First-principles data

The (11-20) surface of CsRhSe2 (R3m) (3.9 Å film) was studied in PBEsol, where its computed band gap equals 0.00 eV.

A neutral Li interstitial (Li_i) in Ba3TiFe2O9 (P-3m1) (30-atom cell) was studied in HSE06, where its computed gap between filled and empty levels equals 0.000 eV, its net spin moment of the cell equals 17 μB and its largest spin moment on one atom equals 3.849 μB.

Within SevenNet-0 (machine-learned potential), BaCaRu2O6 (Pmn21) is found to have a formation energy of -1.76 eV per atom.

Within HISS, the HgZn2S2Se (11-20) surface (R3m) (9.8 Å film) is found to have an electron affinity of 3.84 eV.

N substituting for O in SrIn2O4 (Fd-3m) (1 in 16) was studied in r2SCAN, where its substitution energy equals 5.04 eV.

Within HSE06, K2Na2PdPtAs4 (C2/m) is found to have a density of 4.822 g/cm³, a mean distance to the nearest neighbour of 2.755 Å, a lattice constant a of 12.64 Å, a lattice constant b of 6.503 Å, a lattice constant c of 6.075 Å and a β of the conventional cell of 90.47 °.

Within HSE06, the (10-10) facet of dihafnium selenide (Hf2Se) (P63/mmc) (11.8 Å film) is found to have a computed band gap of 0.00 eV.

Within PBEsol+DMFT, the VPdS2 (11-20) surface (P-6m2) (6.1 Å film) is found to have a largest lasting moment of a d shell in the paramagnet of 0.490 μB, a largest instantaneous moment of a d shell of 1.872 μB and a mass enhancement of the quasiparticles of 1.369.

Within HSE06, Ti2Ag5 (I4/mmm) is found to have a computed band gap of 0.00 eV.

the RbCl3 (100) surface (P-1) (16.5 Å film) was studied in r2SCAN, where its electron affinity equals 4.58 eV.

Within HSE06, a Cd-for-In substitution (Cd_In) in Ag7In (Fm-3m) (1 in 4) is found to have a density of states within about 0.4 eV of the Fermi level of 0.219 states/eV per atom.

Within HSE06, L10 NiMn (P4/mmm) is found to have a computed band gap of 0.00 eV. Experiment gives NiMn (L1_0, P4/mmm) a band gap of 0 eV (a metal, no gap).

Within HSE06, La4Fe4Si3Ge5 (Cm) is found to have a computed band gap of 0.00 eV.

A C-for-N substitution (C_N) (site 1 of 4) in ordered Sc0.125In0.875N (C2/m) (1 in 16) was studied in Hartree-Fock (remark: doubtful), where its net spin moment of the cell equals 1 μB.

Within r2SCAN, a neutral Al vacancy in LaPd2Al3 (P6/mmm) (36-atom cell) is found to have a mean outward shift of the defect site's first shell of neighbours of -0.005 Å and a largest shift of a host atom of 0.055 Å.

the ordered Mg0.5Zn0.5Se (100) surface (Pmn21) (8.2 Å film) was studied in HSE06, where its mean distance to the nearest neighbour equals 2.447 Å, its distance between the film's outermost nuclei equals 6.584 Å and its shortest distance between two atoms equals 2.391 Å.

Within HSE06+D3(BJ), a 2D slab of ordered In0.75Ga0.25Se (Cm) (1 layer) (remark: doubtful) is found to have an electron affinity of 3.99 eV.

A (100) slab of Ca2Pd2Bi (about 8 Å thick (on the ordered crystal's own axes)) was studied in PBEsol, where its lattice constant a equals 3.713 Å, its lattice constant b equals 7.757 Å, its mean distance to the nearest neighbour equals 2.849 Å and its height between the outermost atoms equals 6.212 Å.

Within vdW-DF-cx, RhPd5 (P4/mmm) is found to have a density of states within about 0.2 eV of the Fermi level of 2.033 states/eV per atom.

Al substituting for Si (next to 3 Mo, 5 Si and 2 W) in W3MoGe2Si6 (C2/m) (1 in 18) was studied in r2SCAN, where its lattice constant a equals 8.565 Å, its lattice constant b equals 3.235 Å, its lattice constant c equals 12.56 Å, its mean distance from the doped site to its 10 nearest neighbours equals 2.648 Å and its change in volume per atom equals 0.410 %.

A N-for-O substitution (N_O) (next to 4 Mg and 2 Ni) in MgNiO2 (Pmmm) (1 in 24) was studied in r2SCAN, where its substitution energy equals 5.11 eV.

Within PBEsol, Cu2I4BrCl (Pm) is found to have a volume of 30.2 Å³ per atom.

Within PBEsol, a (11-20) slab of BaAgSi (about 11 Å thick (on the ordered crystal's own axes), with Cu for the outermost Ag) is found to have a work function of 3.07 eV.

Within rVV10, Al2B5N5As2 (R3m) is found to have a density of states within about 0.4 eV of the Fermi level of 0.091 states/eV per atom.